Computed values

* MnKAgTe2 (I-4m2): DFT (r2SCAN) (remark: doubtful: it includes the strain energy of another functional's geometry) enthalpy of formation -0.73 eV atom⁻¹
* BeCd3SeTe3 (P3m1): hybrid DFT (HSE06) enthalpy of formation -0.53 eV atom⁻¹
* Sn4S5Te3 (P3m1): rev-vdW-DF2 enthalpy of formation -0.30 eV atom⁻¹
* Cd3MgSe2Te2 (Cmmm): DFT (PBEsol) enthalpy of formation -0.48 eV atom⁻¹
* IrZr (Pmma): DFT (PBEsol) enthalpy of formation -0.80 eV atom⁻¹
* Sc4SnTe7 (P-3m1): PET-MAD-S 1.6 (machine-learned potential) (remark: doubtful: it includes the strain energy of another functional's geometry) enthalpy of formation -1.20 eV atom⁻¹
* Ga2S2Te (R-3m): HSE06+D3(BJ) (remark: doubtful: it includes the strain energy of another functional's geometry) enthalpy of formation -0.53 eV atom⁻¹
* Ca2WO4 (I4/mmm): DFT (PBEsol) enthalpy of formation -2.55 eV atom⁻¹
* Co6HfGe6 (P6/mmm): optB86b-vdW (remark: doubtful: it includes the strain energy of another functional's geometry) enthalpy of formation -0.33 eV atom⁻¹
* Co2YB2 (Fddd): DFT (r2SCAN) enthalpy of formation -0.49 eV atom⁻¹
* InCaBr3 (R3m): RPA@r2SCAN enthalpy of formation -1.75 eV atom⁻¹
* MgLa2GeO6 (R-3): vdW-DF-cx (remark: doubtful: it includes the strain energy of another functional's geometry) enthalpy of formation -3.04 eV atom⁻¹